Q: What does r2SCANh give for rock salt RbF in Fm-3m?
A: The optical dielectric constant is 2.01.
As measured, it has an electronic permittivity of 1.93 (square of refractive index).

Task: estimate the RPBE result for B1 LiF.
Answer: optical dielectric constant 2.01
When it is measured, the electronic permittivity is 1.92 (rocksalt, long-wavelength electronic).

Q: What does r2SCAN give for zinc-blende InP in F-43m (on the r2SCAN+rVV10 structure)?
A: The optical dielectric constant is 9.62.
Measurements on it find an electronic permittivity of 9.55 (zincblende).

Task: estimate the revPBE result for CaF2 in Fm-3m.
Answer: optical dielectric constant 2.22
When it is measured, the electronic permittivity is 2.047 (fluorite, 80 K).

Task: estimate the PBE+D3 result for BaNd2Ti3O10 in P21/m.
Answer: optical dielectric constant 5.38

Task: estimate the PBEsol result for weissbergite (TlSbS2).
Answer: optical dielectric constant 12.2
When TlSbS2 (P-1) is measured, the electronic permittivity is 10.732 (300 K, refractive index dispersion).

Task: estimate the r2SCAN0 result for rock salt BaS in Fm-3m.
Answer: optical dielectric constant 4.07
When it is measured, the electronic permittivity is 4.64 (rock-salt).

Q: What does r2SCAN give for diamond cubic Si in Fd-3m?
A: The optical dielectric constant is 11.7.
When it is measured, the electronic permittivity is 11.9 (optical frequency).

Task: estimate the r2SCAN result for Ba3MgTa2O9 in P-3m1.
Answer: optical dielectric constant 4.25

Q: What does r2SCAN give for wolframite-type ZnWO4 (using the r2SCAN-rVV10 relaxed structure)?
A: The optical dielectric constant is 4.94.

Q: What does r2SCAN+rVV10 give for wurtzite CdSe?
A: The optical dielectric constant is 6.42.
Experimentally, it has an electronic permittivity of 6.4.

Q: What does revPBE+D3 give for Ca3Al2Si3O12 in Ia-3d?
A: The optical dielectric constant is 3.22.